BaPb2S3 in Immm, #71; DFT (PBEsol); shear modulus (Hill average) 16.42 GPa; Young's modulus (Hill average) 44.78 GPa; Poisson's ratio (Hill average) 0.363; longitudinal speed of sound in a polycrystal 3.436 km/s; transverse speed of sound in a polycrystal 1.592 km/s